Relaxed structures from a DFT study of interstitial B at the 30° Shockley partial in C (Fd-3m)

They can include metastable forms and reference structures, such as a clean host or a free molecule. Learned potentials proposed many of the starting structures, and made any amorphous part.

The defect in the dipole's cell (BC576, charge -2, net moment 1 μB), relaxed in r2SCAN:
577
Lattice="13.4648 -12.3769 0.6472 12.7765 12.3769 -0.4994 0 0 10.0687" pbc="T T T"
C 7.859 4.351 -0.15
C 7.859 5.909 -0.16
C 10.813 3.852 -0.053
C 16.62 4.383 -0.085
C 12.255 5.911 -0.053
C 16.609 5.915 -0.095
C 9.328 6.428 -0.101
C 13.709 6.424 -0.052
C 18.054 6.433 -0.14
C 9.34 7.981 -0.082
C 9.402 1.782 -0.02
C 13.776 1.801 0.014
C 10.848 2.31 -0.014
C 15.212 2.321 -0.012
C 15.18 3.861 -0.048
C 12.266 4.369 -0.043
C 13.717 7.964 -0.037
C 10.814 8.488 -0.04
C 15.168 8.474 -0.048
C 10.851 10.033 0.007
C 15.191 10.012 -0.012
C 12.324 10.547 0.029
C 8.116 -0.292 0.134
C 12.399 -0.261 0.089
C 16.717 -0.266 0.126
C 9.508 0.238 0.079
C 13.832 0.257 0.073
C 8.141 -1.852 0.204
C 16.819 -1.813 0.203
C 18.11 0.236 0.214
C 18.382 -4.384 0.341
C 6.735 -3.94 0.305
C 6.734 -2.454 0.299
C 5.279 -4.428 0.366
C 19.877 -3.892 0.458
C 19.894 -2.38 0.485
C 3.849 -1.858 0.464
C 21.37 -1.805 0.633
C 3.883 -0.281 0.557
C 2.502 0.251 0.62
C 2.627 1.815 0.741
C 25.87 -0.262 0.754
C 24.446 0.266 0.785
C 4.128 2.316 0.806
C 21.462 -0.238 0.856
C 4.16 3.86 0.87
C 21.656 2.377 0.969
C 21.676 3.905 0.99
C 5.644 4.352 0.989
C 20.217 1.877 1.087
C 8.608 3.838 1.147
C 18.787 4.403 1.089
C 18.782 5.928 1.091
C 7.13 6.42 1.076
C 6.025 -0.436 1.2
C 7.183 1.744 1.159
C 8.639 2.293 1.192
C 17.372 2.338 1.195
C 13.001 3.856 1.224
C 17.347 3.876 1.161
C 10.071 4.364 1.184
C 14.447 4.373 1.211
C 10.062 5.911 1.174
C 14.436 5.911 1.201
C 11.525 6.426 1.201
C 15.883 6.426 1.177
C 11.537 7.97 1.219
C 15.887 7.958 1.188
C 12.999 8.482 1.232
C 11.657 0.252 1.338
C 15.973 0.256 1.338
C 11.592 1.796 1.27
C 15.94 1.807 1.253
C 13.035 2.314 1.26
C 13.033 10.025 1.273
C 14.49 10.54 1.274
C 11.742 -10.543 1.371
C 13.201 -10.028 1.378
C 13.236 -8.486 1.425
C 14.699 -7.976 1.447
C 13.231 -3.861 1.448
C 13.194 -2.32 1.419
C 10.287 -1.815 1.419
C 14.631 -1.805 1.418
C 10.227 -0.271 1.363
C 14.557 -0.257 1.358
C 18.844 -0.225 1.444
C 7.346 0.203 1.352
C 20.184 0.407 1.444
C 10.345 -7.962 1.458
C 10.351 -6.428 1.473
C 14.71 -6.433 1.47
C 7.454 -5.936 1.547
C 11.798 -5.914 1.458
C 16.174 -5.924 1.507
C 7.449 -4.416 1.548
C 11.786 -4.376 1.453
C 16.165 -4.379 1.503
C 8.885 -3.881 1.491
C 8.86 -2.344 1.463
C 17.596 -2.321 1.516
C 6.008 -1.907 1.546
C 19.119 -6.465 1.639
C 4.556 -3.913 1.649
C 17.628 -3.864 1.553
C 19.066 -1.799 1.59
C 20.604 -4.412 1.728
C 4.571 -2.391 1.666
C 22.083 -3.882 1.818
C 4.736 0.214 1.792
C 22.12 -2.329 1.871
C 23.613 -1.824 1.925
C 1.781 -0.27 1.857
C 0.363 0.259 1.891
C 23.73 -0.256 2.029
C 22.345 0.274 2.086
C 4.864 1.764 2.061
C 22.383 1.85 2.174
C 6.386 2.245 2.309
C 19.5 2.444 2.342
C 6.386 3.818 2.296
C 19.5 3.934 2.332
C 20.956 4.424 2.273
C 7.862 4.346 2.371
C 16.619 4.39 2.429
C 7.86 5.902 2.36
C 16.608 5.92 2.42
C 9.33 6.425 2.419
C 18.055 6.436 2.374
C 9.343 7.979 2.437
C 9.393 1.78 2.501
C 13.772 1.803 2.532
C 18.089 1.85 2.463
C 10.844 2.308 2.505
C 15.208 2.324 2.505
C 10.811 3.851 2.465
C 15.178 3.865 2.468
C 12.265 4.369 2.474
C 12.255 5.911 2.464
C 13.709 6.426 2.464
C 13.719 7.966 2.479
C 10.817 8.487 2.481
C 15.173 8.478 2.467
C 10.857 10.032 2.527
C 15.204 10.018 2.502
C 12.327 10.546 2.549
C 13.911 -10.55 2.624
C 12.397 -0.26 2.611
C 16.716 -0.248 2.623
C 9.468 0.24 2.61
C 13.823 0.257 2.594
C 18.113 0.277 2.612
C 11.043 -10.016 2.656
C 15.384 -10.036 2.653
C 11.068 -8.476 2.696
C 15.422 -8.493 2.707
C 12.518 -7.966 2.693
C 12.527 -6.426 2.712
C 9.626 -5.917 2.744
C 13.981 -5.915 2.722
C 9.616 -4.385 2.738
C 13.969 -4.374 2.718
C 11.055 -3.864 2.71
C 15.422 -3.861 2.737
C 11.023 -2.324 2.681
C 15.384 -2.318 2.702
C 8.118 -1.834 2.726
C 12.456 -1.805 2.663
C 16.83 -1.797 2.718
C 8.024 -0.3 2.662
C 16.898 -7.991 2.761
C 8.182 -6.436 2.781
C 16.91 -6.44 2.785
C 6.715 -3.896 2.825
C 6.7 -2.352 2.819
C 18.383 -5.932 2.859
C 5.276 -4.416 2.882
C 18.382 -4.372 2.85
C 19.863 -3.851 2.929
C 19.853 -2.276 2.916
C 3.884 -1.856 2.978
C 21.398 -1.782 3.119
C 3.989 -0.3 3.061
C 2.551 0.247 3.119
C 20.266 0.437 3.212
C 25.872 -0.261 3.28
C 21.584 -0.219 3.312
C 24.455 0.267 3.311
C 2.64 1.811 3.252
C 4.134 2.309 3.318
C 4.164 3.859 3.384
C 20.254 1.913 3.519
C 21.679 2.4 3.467
C 21.687 3.92 3.501
C 5.645 4.354 3.504
C 18.783 4.427 3.613
C 18.779 5.942 3.613
C 7.124 6.439 3.581
C 7.161 1.736 3.687
C 8.633 2.286 3.713
C 17.367 2.36 3.71
C 8.605 3.834 3.666
C 13 3.858 3.741
C 17.343 3.894 3.677
C 10.07 4.362 3.703
C 14.445 4.377 3.727
C 10.062 5.91 3.692
C 14.434 5.914 3.717
C 11.526 6.424 3.719
C 15.88 6.432 3.693
C 11.539 7.969 3.736
C 15.884 7.959 3.706
C 13.002 8.481 3.749
C 18.961 -0.195 3.79
C 11.657 0.253 3.849
C 15.989 0.268 3.847
C 11.592 1.797 3.786
C 15.94 1.818 3.769
C 13.033 2.317 3.777
C 13.039 10.024 3.788
C 14.496 10.539 3.788
C 11.748 -10.54 3.89
C 13.205 -10.025 3.897
C 13.239 -8.482 3.942
C 13.198 -2.317 3.935
C 10.288 -1.814 3.932
C 14.639 -1.799 3.934
C 10.232 -0.269 3.872
C 14.565 -0.253 3.871
C 7.27 0.202 3.938
C 10.352 -7.953 3.973
C 14.701 -7.972 3.964
C 10.355 -6.422 3.989
C 14.713 -6.428 3.987
C 11.801 -5.91 3.975
C 16.178 -5.917 4.024
C 11.789 -4.373 3.97
C 16.171 -4.368 4.019
C 8.887 -3.879 4.003
C 13.234 -3.858 3.966
C 8.862 -2.343 3.975
C 17.608 -2.295 4.022
C 7.455 -5.93 4.056
C 7.45 -4.412 4.054
C 17.637 -3.847 4.066
C 19.082 -1.745 4.055
C 19.119 -6.456 4.152
C 20.595 -4.369 4.229
C 4.551 -3.914 4.171
C 4.561 -2.397 4.203
C 5.982 -1.903 4.157
C 22.078 -3.868 4.33
C 22.109 -2.314 4.383
C 23.608 -1.816 4.44
C 1.797 -0.27 4.364
C 4.657 0.221 4.376
C 0.38 0.26 4.397
C 5.969 -0.431 4.523
C 23.711 -0.248 4.554
C 22.285 0.297 4.599
C 4.842 1.775 4.59
C 22.369 1.862 4.687
C 6.378 2.258 4.829
C 19.535 2.394 4.829
C 6.382 3.825 4.814
C 19.517 3.922 4.837
C 20.963 4.43 4.786
C 18.113 1.864 4.942
C 7.859 4.352 4.884
C 16.612 4.407 4.94
C 7.857 5.914 4.871
C 16.604 5.929 4.935
C 9.329 6.43 4.932
C 18.052 6.444 4.892
C 18.21 0.321 5.004
C 9.402 1.782 5.016
C 13.772 1.805 5.047
C 10.847 2.311 5.022
C 15.205 2.33 5.018
C 10.812 3.852 4.982
C 15.175 3.871 4.983
C 12.266 4.37 4.992
C 12.255 5.912 4.982
C 13.709 6.426 4.983
C 9.341 7.983 4.951
C 13.717 7.965 4.998
C 10.817 8.488 4.994
C 15.168 8.475 4.986
C 10.86 10.032 5.039
C 15.192 10.013 5.023
C 13.919 -10.548 5.137
C 12.396 -0.259 5.127
C 16.765 -0.231 5.099
C 9.507 0.238 5.115
C 13.828 0.26 5.108
C 12.333 10.547 5.062
C 11.043 -10.014 5.172
C 15.389 -10.035 5.167
C 11.069 -8.472 5.213
C 15.426 -8.491 5.222
C 12.521 -7.963 5.21
C 12.53 -6.423 5.229
C 13.984 -5.911 5.239
C 13.974 -4.368 5.235
C 11.056 -3.86 5.228
C 11.023 -2.322 5.198
C 15.396 -2.307 5.215
C 8.141 -1.851 5.239
C 12.458 -1.802 5.18
C 16.85 -1.778 5.227
C 8.115 -0.291 5.17
C 16.9 -7.989 5.277
C 8.183 -6.426 5.297
C 16.913 -6.435 5.301
C 9.628 -5.911 5.26
C 9.616 -4.381 5.255
C 6.735 -3.936 5.339
C 15.431 -3.852 5.253
C 6.734 -2.451 5.333
C 18.385 -5.924 5.374
C 5.278 -4.421 5.399
C 18.384 -4.357 5.365
C 19.859 -3.828 5.438
C 19.855 -2.243 5.419
C 3.85 -1.857 5.499
C 21.385 -1.763 5.633
C 3.884 -0.28 5.592
C 2.504 0.252 5.655
C 25.888 -0.261 5.786
C 21.549 -0.2 5.841
C 24.477 0.268 5.815
C 2.628 1.816 5.775
C 4.129 2.318 5.841
C 4.161 3.863 5.904
C 21.683 2.412 5.988
C 21.692 3.929 6.018
C 5.644 4.358 6.021
C 20.243 1.957 6.062
C 18.785 4.437 6.118
C 18.781 5.947 6.124
C 7.124 6.443 6.093
C 6.024 -0.435 6.235
C 18.902 -0.149 6.241
C 7.182 1.745 6.194
C 8.639 2.294 6.227
C 17.362 2.399 6.195
C 8.607 3.841 6.181
C 17.341 3.912 6.175
C 10.07 4.366 6.219
C 14.447 4.376 6.246
C 10.061 5.914 6.209
C 14.435 5.913 6.236
C 11.525 6.427 6.236
C 15.882 6.43 6.213
C 15.887 7.96 6.224
C 16.013 0.279 6.348
C 20.269 0.495 6.346
C 11.593 1.797 6.305
C 15.946 1.829 6.273
C 13.035 2.316 6.295
C 13.001 3.857 6.26
C 11.536 7.971 6.254
C 12.999 8.483 6.268
C 13.034 10.026 6.309
C 14.491 10.54 6.311
C 11.758 -10.537 6.402
C 13.21 -10.024 6.411
C 14.649 -1.793 6.447
C 10.228 -0.27 6.399
C 14.582 -0.248 6.375
C 7.346 0.203 6.387
C 11.658 0.253 6.374
C 13.242 -8.481 6.458
C 14.704 -7.971 6.481
C 10.356 -7.947 6.49
C 10.358 -6.418 6.506
C 14.716 -6.426 6.504
C 11.804 -5.906 6.491
C 16.18 -5.914 6.541
C 11.792 -4.37 6.486
C 16.175 -4.363 6.536
C 8.887 -3.877 6.526
C 13.238 -3.854 6.482
C 8.861 -2.342 6.497
C 13.205 -2.313 6.45
C 17.617 -2.28 6.541
C 10.288 -1.813 6.455
C 7.457 -5.925 6.581
C 7.451 -4.41 6.582
C 17.642 -3.838 6.585
C 6.008 -1.907 6.581
C 19.071 -1.72 6.57
C 19.119 -6.452 6.669
C 20.597 -4.369 6.743
C 4.556 -3.912 6.685
C 4.571 -2.39 6.702
C 22.079 -3.866 6.841
C 4.736 0.214 6.827
C 22.116 -2.316 6.893
C 23.619 -1.82 6.948
C 1.783 -0.269 6.895
C 0.366 0.26 6.928
C 23.762 -0.254 7.049
C 22.396 0.277 7.087
C 4.864 1.765 7.095
C 22.405 1.868 7.195
C 6.385 2.247 7.342
C 19.512 2.489 7.33
C 6.384 3.822 7.329
C 20.965 4.441 7.304
C 18.126 0.423 7.408
C 18.078 1.924 7.416
C 19.507 3.961 7.354
C 7.859 4.353 7.4
C 7.857 5.915 7.388
C 9.327 6.432 7.45
C 18.056 6.437 7.413
C 9.394 1.781 7.535
C 10.845 2.309 7.54
C 15.215 2.326 7.537
C 10.811 3.852 7.499
C 15.181 3.865 7.503
C 12.266 4.369 7.509
C 16.62 4.39 7.464
C 12.255 5.912 7.499
C 16.609 5.92 7.458
C 13.71 6.426 7.5
C 9.337 7.986 7.469
C 13.719 7.966 7.515
C 10.812 8.49 7.514
C 15.173 8.477 7.503
C 15.204 10.018 7.539
C 12.409 -0.258 7.641
C 16.768 -0.215 7.627
C 9.469 0.24 7.644
C 13.843 0.26 7.623
C 13.78 1.804 7.564
C 10.849 10.035 7.561
C 12.322 10.548 7.585
C 13.912 -10.549 7.659
C 11.056 -10.007 7.684
C 15.385 -10.035 7.688
C 11.075 -8.467 7.729
C 15.423 -8.492 7.741
C 12.523 -7.961 7.727
C 12.531 -6.421 7.746
C 11.059 -3.86 7.744
C 11.028 -2.322 7.714
C 15.404 -2.301 7.732
C 12.464 -1.802 7.695
C 8.024 -0.3 7.697
C 16.899 -7.988 7.795
C 8.187 -6.426 7.815
C 16.912 -6.437 7.819
C 9.631 -5.91 7.778
C 13.985 -5.911 7.756
C 9.62 -4.381 7.772
C 13.976 -4.367 7.751
C 15.433 -3.851 7.77
C 8.119 -1.833 7.761
C 16.867 -1.775 7.758
C 18.384 -5.922 7.891
C 5.276 -4.416 7.92
C 18.384 -4.357 7.884
C 6.716 -3.895 7.861
C 6.701 -2.351 7.855
C 19.883 -2.26 7.945
C 20.382 0.507 7.897
C 19.866 -3.828 7.953
C 3.884 -1.857 8.014
C 21.392 -1.776 8.136
C 3.988 -0.3 8.097
C 2.549 0.247 8.155
C 25.866 -0.261 8.32
C 21.595 -0.222 8.277
C 19.141 0.058 8.291
C 24.446 0.268 8.349
C 2.638 1.811 8.287
C 4.133 2.309 8.353
C 4.163 3.859 8.418
C 20.293 1.927 8.473
C 21.694 2.422 8.487
C 21.697 3.931 8.532
C 5.645 4.356 8.536
C 7.124 6.44 8.614
C 7.161 1.737 8.72
C 8.632 2.288 8.746
C 17.376 2.334 8.742
C 8.604 3.838 8.699
C 17.352 3.876 8.717
C 10.069 4.363 8.735
C 18.789 4.41 8.651
C 10.06 5.912 8.725
C 18.782 5.932 8.653
C 15.882 6.425 8.731
C 15.885 7.956 8.743
C 11.596 1.796 8.819
C 15.951 1.812 8.803
C 13.038 2.315 8.811
C 13.003 3.856 8.776
C 14.449 4.373 8.763
C 14.436 5.91 8.753
C 11.525 6.426 8.753
C 11.535 7.97 8.77
C 12.999 8.482 8.784
C 13.034 10.024 8.823
C 14.493 10.539 8.823
C 11.743 -10.541 8.926
C 13.201 -10.026 8.933
C 10.235 -0.269 8.905
C 14.586 -0.253 8.899
C 11.663 0.253 8.881
C 16.023 0.27 8.882
C 13.236 -8.484 8.977
C 14.698 -7.975 8.999
C 10.357 -7.946 9.007
C 10.359 -6.418 9.023
C 14.71 -6.434 9.021
C 11.803 -5.907 9.009
C 11.791 -4.371 9.004
C 8.887 -3.88 9.037
C 13.237 -3.856 8.999
C 8.863 -2.343 9.009
C 13.204 -2.315 8.967
C 10.29 -1.814 8.965
C 14.648 -1.798 8.966
C 7.27 0.202 8.972
C 7.456 -5.934 9.093
C 16.171 -5.926 9.058
C 7.451 -4.415 9.091
C 16.166 -4.385 9.055
C 17.619 -3.859 9.103
C 17.582 -2.329 9.076
C 19.118 -6.455 9.185
C 4.552 -3.917 9.208
C 4.561 -2.398 9.238
C 5.982 -1.904 9.192
C 20.597 -4.377 9.272
B 19.135 -1.879 9.26
C 22.072 -3.867 9.365
C 22.094 -2.313 9.421
C 1.792 -0.271 9.4
C 4.657 0.22 9.411
C 0.371 0.259 9.434
C 23.589 -1.815 9.477
C 19.103 -0.4 9.509
C 5.969 -0.432 9.558
C 23.67 -0.249 9.591
C 22.214 0.295 9.632
C 4.842 1.774 9.624
C 22.341 1.853 9.725
C 6.381 3.824 9.848
C 20.959 4.409 9.823
C 6.378 2.258 9.863
C 19.536 2.297 9.87
C 19.519 3.871 9.874
C 18.105 1.793 10.011
C 13.913 -10.551 10.173
C 11.027 -10.021 10.209
C 15.386 -10.038 10.202
C 11.062 -8.478 10.249
C 12.516 -7.968 10.246
C 11.023 -2.323 10.232
C 12.459 -1.804 10.212
C 15.422 -8.495 10.256
C 16.897 -7.994 10.312
C 8.179 -6.439 10.334
C 12.526 -6.427 10.264
C 16.909 -6.445 10.336
C 9.626 -5.918 10.296
C 13.979 -5.917 10.274
C 9.614 -4.385 10.29
C 13.969 -4.376 10.27
C 11.055 -3.863 10.262
C 15.42 -3.865 10.289
C 15.38 -2.323 10.26
C 18.38 -5.936 10.411
